DFT results

PBEsol gives Lu8CNO6 (Fm-3m) a compression modulus of 166 GPa.

PBEsol predicts that Sn3Au3Sr (Pmmn) has a compression modulus of 70 GPa.

PET-OMAD-S (machine-learned potential) predicts that Hf3MgN (Cmcm) has a compression modulus of 112 GPa.

rVV10 predicts that Pt2ZrS6 (C2/m) has a compression modulus of 42 GPa.